DFT results

compound & space group & system & method & remark & result & experiment \\
\hline
Y$_{4}$HfZrN$_{6}$ & C2/m & -3.6% biaxial strain in (001), no Poisson relaxation & PET-MAD-S 1.6 (machine-learned potential) & - & lowest zone-centre optic mode frequency (negative when imaginary) 133.0 1/cm & - \\
NiSb$_{2}$ & Fm$\bar{3}$m & - & HSEsol & - & bulk modulus 104 GPa & - \\
CuAu-ordered GaAlAs2 & P-4m2 & at 8 GPa & PBEsol & - & lowest zone-centre optic mode frequency (negative when imaginary) 62.45 1/cm; isotropic average of the lattice thermal conductivity tensor at 300 K 32.98 W m-1 K-1; κ$_{L}$ perpendicular to c at 300 K 33.05 W m-1 K-1; isotropic average of the lattice thermal conductivity tensor at 300 K in the absence of isotopic disorder 33.36 W m-1 K-1 & Al0.5Ga0.5As (alloy, F-43m) at ambient pressure: thermal conductivity = 11 W/(m K) (alloy) \\
Mn$_{2}$AlGe & I4mm & - & LDA & - & enthalpy of formation -0.21 eV atom⁻¹ & - \\
Hf$_{2}$ZrRu$_{3}$Fe$_{3}$Si$_{3}$ & Imm2 & - & HSE06 & - & density 10.16 g cm⁻³; mean nearest-neighbour (NN) spacing 2.602 Å; lattice constant a 4.260 Å; lattice parameter b 12.78 Å; c lattice constant 6.025 Å; mean bond length at the Zr site for 8-fold coordination 2.612 Å & - \\
Ca2RhPdGa & Imm2 & - & r2SCAN & without LO-TO splitting & highest optical phonon frequency at Γ 235 1/cm & - \\
CaPbHf2O6 & Imm2 & +3% biaxial strain in the (100) plane & r2SCAN & - & V/N 13.9 Å3/atom & - \\
LaCePt$_{2}$In$_{6}$ & Amm2 & - & PBEsol+SOC & doubtful: the cell and its end members may not have kept one structure & energy of mixing ΔE$_{mix}$ (reference states: LaPtIn$_{3}$ and CePtIn$_{3}$, both in space group I4mm) 0.090 meV/atom & - \\